Calculated properties

[PBEsol] ScGeInTe₄ (space group I4̄m2, No. 119): atomic volume = 28.8 Å³/atom
[HSE06] SnS₂ (space group I4̄2d, No. 122): calculated energy gap = 2.66 eV [measured: SnS2 (CdI2 type, berndtite, P-3m1): band gap 2.2 eV]
[PBE+D3(BJ)] PbSiP₂ (space group P3m1, No. 156): ΔH_f = 0.07 eV/atom
[PET-MAD-S 1.6 (machine-learned potential)] InGa4P2As3 (space group R3m): ΔH_f = -0.43 eV/atom